Compound & Space group & System & Functional & Mean outward NN displacement Δr around the defect [Å] & Maximum host-atom displacement Δr$_{max}$ [Å] \\
\hline
rhombohedral ordered PbSe$_{0.5}$Te$_{0.5}$ & R$\bar{3}$m & neutral Te antisite on the Se site, 28 atoms/cell & DFT-PBEsol & 0.105 & 0.112 \\
monoclinic CsRbGe$_2$Br$_6$ & Pm & neutral vacancy on the Ge sublattice (site 2 of 2), 30 atoms/cell & DFT-PBEsol & -0.245 & 1.766 \\
α-quartz GeO$_2$ & - & neutral vacancy on the Ge sublattice, 27 atoms/cell & DFT-PBEsol & -0.207 & 0.625 \\
hexagonal InTe & P6$_3$/mmc & neutral vacancy on the In sublattice, 32 atoms/cell & PBE+D3(BJ) & -0.727 & 1.343 \\